Nb3VO10 (Pm) by HSE06+D3 => atomic volume 12.6 A^3/atom
Zr7TiCo2Ag6 (I4mm) by MACE-MPA-0 (machine-learned potential) => atomic volume 18.8 A^3/atom
SrZn2AlSi (I4mm) by r2SCAN meta-GGA => atomic volume 19.8 A^3/atom
Sc3CuAl2 (P4/mmm) by HSE06 hybrid DFT => atomic volume 18.7 A^3/atom
Ba3TaNbTiO9 (P3m1) by SevenNet-l3i5 (machine-learned potential) => atomic volume 14.0 A^3/atom
SrAg2Te2 (I4/mmm) by r2SCAN meta-GGA => atomic volume 27.9 A^3/atom
VCrGe2O8 (Imm2) by r2SCAN meta-GGA => atomic volume 9.5 A^3/atom
Ba2IrNiZn6 (R-3m) by PET-OMat-S (machine-learned potential) => atomic volume 22.3 A^3/atom
ZrPdBi (Pmma) by rev-vdW-DF2 => atomic volume 24.0 A^3/atom
Co4Ni3Pt2Cu (Cm) by PET-OMat-S (machine-learned potential) => atomic volume 12.1 A^3/atom
HfTiSi2 (C2) by HSE06 hybrid DFT => atomic volume 15.8 A^3/atom
Hf3Zn2In (P4/mmm) by r2SCAN meta-GGA => atomic volume 18.9 A^3/atom